DFT results

* TiTaWIr (F-43m, #216): r2SCAN 400–700 nm absorption cross section per volume of a sphere in water in the small-particle limit 8.0 μm²/μm³, 700–1350 nm absorption cross section per volume of a sphere in water in the small-particle limit 2.4 μm²/μm³
* Ra2LaPtO6 (Fm-3m, #225): r2SCAN N_6d(EF) of Ra in states/(eV·Ra atom) 0.10, N_5d(EF) of La in states/(eV·La atom) 0.062, N_4f(EF) of La in states/(eV·La atom) 0.060, N_5d(EF) of Pt in states/(eV·Pt atom) 2.12, N_2p(EF) of O in states/(eV·O atom) 0.50
* Zr3Ni2Pt2As4 (Pm, #6): r2SCAN DOS at the Fermi level (SOC included) 0.26 per eV per atom
* SrMnAs2 (P4/nmm, #129): r2SCAN Re(ε) at 633 nm 4.3, optical dielectric constant (imaginary part, 633 nm) 5.2
* LaCuNb2O7Br (P4/mmm): r²SCAN+U mean Bader atomic volume of lanthanum 17.1 Å^3, mean Bader atomic volume of copper 10.9 Å^3, mean Bader atomic volume of niobium 9.3 Å^3, mean Bader atomic volume of oxygen 14.1 Å^3, mean Bader atomic volume of bromine 32.8 Å^3
* RbBa2MnCl8 (P-1, #2): r²SCAN+U+rVV10 shifted to the HSE06 gap theoretical optical absorption onset relative to Eg 0.08 eV, direct optical absorption onset E_onset at 10 μm⁻¹ 2.49 eV, direct optical absorption coefficient α at λ = 589 nm 3.1 per μm, maximum theoretical PV efficiency for a 0.5-micrometer-thick absorber (direct absorption only) 22.1 %
* CsRbNbI6 (C2, #5): r²SCAN+rVV10 CBM effective mass 2.20 m₀
* Mg4MnPd5 (P4/mmm, #123): r2SCAN log-log slope of magnetic moment versus volume 0.24, bulk modulus under hydrostatic loading 110 GPa